{"compound": "NdCr19O48", "space_group": "R3, #146", "method": "r²SCAN+U", "remark": "4f moments left out; the magnetic order is undecided", "net magnetic moment μ [Bohr magnetons per atom]": 0.04}
{"compound": "Nb2GeSi2As", "space_group": "P4mm, #99", "method": "a learned potential, harmonic, on a structure that the potential relaxed and DFT didn't", "MLIP-predicted lowest ω_opt(Γ) (< 0 if imaginary) [1/cm]": 118, "ω_max(Γ) (MLIP, no LO-TO splitting) [1/cm]": 425, "MLIP-predicted frequency of the softest cell-doubling mode (negative for an unstable mode) [1/cm]": 70, "wavenumber of the largest imaginary mode from a machine-learned force field (written as negative, 0 if absent) [1/cm]": 0, "maximum phonon frequency (machine-learning potential) [1/cm]": 477, "average phonon frequency from a machine-learning interatomic potential [1/cm]": 242}
{"compound": "FeBe3Al2", "space_group": "P63/mmc, #194", "method": "DFT-r2SCAN", "net magnetic moment μ [Bohr magnetons per atom]": 0.00}
{"compound": "Ni2OsIr2", "space_group": "C2/m", "system": "(112) surface, no spin", "method": "DFT-r2SCAN", "surface energy γ [J m⁻²]": 2.55}
{"compound": "LiInGaAsS2", "space_group": "Imm2, #44", "method": "HSE06 with spin-orbit coupling where it matters, averaged at 300 K, over all directions", "average hole effective mass (HSE06) [mₑ]": 0.53}
{"compound": "DyNbB4", "space_group": "P6/mmm", "method": "phonons alone in r²SCAN, at 300 K", "r2SCAN electron mean free path at 300 K [nm]": 24.0}
{"compound": "Ca2Ni2Cd", "space_group": "Immm, #71", "method": "DFT-r2SCAN", "net magnetic moment μ [Bohr magnetons per atom]": 0.00}
{"compound": "Cu2CdSnTe3S", "space_group": "Cm, #8", "method": "r²SCAN+rVV10", "ΔH_f [eV per atom]": -0.29}
{"compound": "CuPt-ordered In0.5Ga0.5P", "space_group": "R3m, #160", "method": "r²SCAN's bands fitted to HSE06's (with spin-orbit coupling)", "bandgap of the input band structure (HSE06 with SOC) [eV]": 1.46}
{"compound": "Rb3Au3Zn4", "space_group": "P-3m1", "system": "spin-orbit: if heavy", "method": "the Boltzmann equation for a metal (r²SCAN, scaled by Ziman's formula, with PBEsol's spin-orbit correction)", "Ziman resistivity ρ_e-ph at T = 77 K (r²SCAN plus SOC correction, if any) [micro-ohm cm]": 6.29}
{"compound": "HfTa2Nb5", "space_group": "P4/mmm", "method": "r²SCAN with the coupling to phonons", "γ (r2SCAN) [mJ/(mol K²)]": 86.11}
{"compound": "KSnSb", "space_group": "R3m, #160", "system": "temperature: 300", "method": "derived from AMSET without the carriers' screening of phonons (r²SCAN's bands fitted to HSE06's, with spin-orbit coupling), and from the phonons' Boltzmann equation (r²SCAN)", "ZT_max (n-type, T = 600 K, κ_ph scaled from 300 K)": 1.27}
{"compound": "(3 1 1)-oriented bismuth telluroiodide surface", "space_group": "F-43m, #216", "method": "r²SCAN+rVV10", "surface energy γ [J m⁻²]": 0.27}
{"compound": "(1 1 8)-oriented PdAgAu surface", "space_group": "I41/amd, #141", "method": "DFT-r2SCAN", "surface energy γ [J m⁻²]": 1.22}
{"compound": "Sm3Ni6Sb5", "space_group": "P21/m, #11", "method": "r²SCAN+rVV10", "net transport spin polarization along the majority-spin direction [%]": 0.00, "root-mean-square band velocity at E_F [10⁵ m/s]": 3.41, "ω_p,min over all directions [eV]": 1.95, "ρλ product [10⁻¹⁶ Ω m²]": 23.3, "resistivity–mean free path product along the most favorable axis [10⁻¹⁶ Ω m²]": 13.7, "ρ_0λ along the worst transport axis [10⁻¹⁶ Ω m²]": 44.1}
{"compound": "Sc3Ga4O10", "space_group": "R-3m, #166", "method": "DFT-r2SCAN", "ΔH_f [eV per atom]": -2.73}
{"compound": "NiAl4", "space_group": "Imma, #74", "method": "DFT-r2SCAN", "root-mean-square band velocity at E_F [10⁵ m/s]": 5.67, "a-axis plasma energy ħω_p [eV]": 4.73, "plasma energy along the b direction [eV]": 3.41, "ω_p (E ∥ c) [eV]": 2.87}
{"compound": "La2AlI3", "space_group": "P21/c, #14", "method": "DFT-r2SCAN", "remark": "the magnetic order is undecided", "net magnetic moment μ [Bohr magnetons per atom]": 0.03}
{"compound": "Y2Sc4SiS5", "space_group": "C2/m, #12", "method": "DFT-PBEsol", "net magnetic moment μ [Bohr magnetons per atom]": 0.00}
{"compound": "Ca4SbBr5", "space_group": "I41/amd", "method": "r²SCAN+rVV10", "bulk elastic modulus [GPa]": 28}
{"compound": "FeCoAs2", "space_group": "Pmn21", "method": "DFT-r2SCAN", "calculated electronic band gap [eV]": 0.00}
{"compound": "(0 1 0)-oriented orthorhombic chromium monoboride surface", "system": "ISPIN = 1", "measured": "CrB (Cmcm): work function = 3.03 eV (298 K)", "method": "DFT-PBEsol", "workfunction [eV]": 4.30}
{"compound": "MgZn4InGaO8", "space_group": "R3m, #160", "method": "DFT-r2SCAN", "density [g/cm³]": 5.63, "decomposition energy ΔE_d (compound minus competing phases) [meV atom⁻¹]": 21, "E_coh per atom [eV per atom]": 4.29}
{"compound": "orthorhombic zinc tin nitride", "space_group": "Pna21, #33", "method": "r²SCAN+rVV10", "bulk elastic modulus [GPa]": 155}